First-principles data

Calculations on monoclinic TaNbRh2Sn2 (Pm, No. 6) with DFT-r2SCAN yield a mean electron mass of 0.31 electron masses.
Calculations on Mg2Hf4CN (P-3m1) with DFT-r2SCAN yield a reflectance (450 nm) of 42 %, a reflectance (550 nm) of 47 %, a reflectance (633 nm) of 55 % and a reflectance (650 nm) of 56 %.
Calculations on tetragonal Y2NiAuAl6 (P4mm, No. 99) with DFT-r2SCAN yield an electrons per atom (filled shells, Y 4d) of 2.2, a band centre from the Fermi level (filled shells, Y 4d) of -2.12 eV, an electrons per atom (filled shells, Ni 3d) of 8.9, a band centre from the Fermi level (filled shells, Ni 3d) of -2.04 eV, an electrons per atom (filled shells, Au 5d) of 9.5 and a band centre from the Fermi level (filled shells, Au 5d) of -5.94 eV.
Calculations on tetragonal SrGa2Al2 (P4/nmm, No. 129) with DFT-r2SCAN yield a density of 4.40 g/cm³.
With r2SCAN+rVV10, we obtain for RbSb2Cl7 (P-1) an electron mass (at 24° from [1−1−1]) of 0.79 m_e, an electron mass (at 9° from [110]) of 1.5 m_e and an electron mass (at 7° from [1−11]) of 4.0 m_e.
With DFT-r2SCAN, we obtain for tetragonal SiO2 (I-42d, No. 122) a gap slope with pressure of 169 meV/GPa, a computed gap slope with log volume of -3.90 eV, a computed least direct gap slope with log volume of -3.90 eV and a hydrostatic bulk modulus of 23.1 GPa. Experimentally, SiO2 (amorphous, fused quartz) has a bulk modulus of 36.5 GPa (approximate).
With DFT-r2SCAN, we obtain for orthorhombic Ca3Pd2Ag (Cmmm, No. 65) a plasma frequency of 4.92 eV, a rms Fermi velocity of 8.81 ×10⁵ m/s, a resistivity times mean free path of 18.8 ×10⁻¹⁶ Ω m², a lowest plasma frequency of 4.78 eV, a highest plasma frequency of 5.01 eV and a resistivity times mean free path along best axis of 17.3 ×10⁻¹⁶ Ω m².
With DFT-r2SCAN, we obtain for Ca(AsF6)(BF4) (Pnma) an energy above hull of 0.0 meV/atom, a cohesive energy of 4.57 eV/atom and a density of 3.25 g/cm³.
Calculations on monoclinic Ca2PdAs (P2_1/m, No. 11) with DFT-r2SCAN yield a unscreened plasma energy of free electrons of 2.19 eV, a least unscreened plasma energy over polarisations of 1.23 eV, a lowest plasmon of 12.71 eV, a sunlight absorbed by an opaque piece of 60 %, a daylight through a 10 nm film of 30 % and a width of hyperbolic range of 0.11 eV.
Calculations on monoclinic C12H22Si2 (P2_1/c, No. 14) with r2SCAN+rVV10 yield a gap slope with pressure of -89.2 meV/GPa, a computed gap slope with log volume of 0.80 eV, a computed least direct gap slope with log volume of 0.56 eV and a hydrostatic bulk modulus of 9.0 GPa.
Calculations on orthorhombic Ca2PtCu (Amm2, No. 38) with DFT-r2SCAN yield a volume of 23.1 Å³ per atom.
Calculations on triclinic C10H18O4 (P-1, No. 2) with r2SCAN+rVV10 shifted to the HSE06 gap yield a refractive index at long wavelengths of 1.57, an electronic permittivity of 2.45, a refractive index at 589 nm of 1.58, a birefringence at long wavelengths of 0.113, a birefringence at 589 nm of 0.121 and a Abbe number of 63.